Calculated properties

## Hf2SeTe3 in #156, at the lattice parameters of Mo2SeTe3
DFT (PBE) results
near-Fermi-level density of states (DOS, window half-width ≈ 0.2 eV): 0.794 states/eV per atom

## KLaRu2O6 in #38
HSE06 hybrid DFT results
calculated VBM–CBM gap: 0.00 eV

## titanium(II) oxide in #189
SCAN results
remark: doubtful: it includes the strain energy of another functional's geometry
ΔE (vs. C2/m phase): -62.93 meV atom⁻¹

## indium gallium zinc oxide in #160, +3% uniaxial deformation along [0001]
DFT (PBEsol) results
atomic volume: 11.8 Å^3/atom